Formula; Symmetry; Method; Real part of the relative permittivity at 633 nm; Imaginary part of the relative permittivity at 633 nm
monoclinic Y₂La₃CaSe₆; C2/m; r²SCAN+rVV10; -0.96; 3.1
tetragonal Zn₅Ag₂Ir; I4/mmm; r2SCAN meta-GGA; -9.0; 16
tetragonal PtCaGe₃; I4mm; r2SCAN meta-GGA; -0.11; 15
tetragonal Ag₂Pd₅Mg; I4/mmm; r2SCAN meta-GGA; -8.9; 17
hexagonal Zr₃C₂As; P6₃/mmc; r2SCAN meta-GGA; 6.0; 29
Pd3Cu2Si; Cmmm; r2SCAN meta-GGA; -6.5; 16
tetragonal Zn₅IrRh₂Mg₂; P4/mbm; r2SCAN meta-GGA; 4.5; 12
orthorhombic Al₃Au₂Ba₃; Cmcm; r2SCAN meta-GGA; -0.48; 10
hexagonal ordered Hf₀.₅Ti₀.₅As; P6̄m2; r2SCAN meta-GGA; -1.7; 16
cubic Au₂CuPd; Fm3̄m; r2SCAN meta-GGA; -9.0; 14
Nb2MoRu5B2; P4/mbm; r2SCAN meta-GGA; 26; 33
tetragonal In₅IrNa; P4/mmm; r2SCAN meta-GGA; -10; 25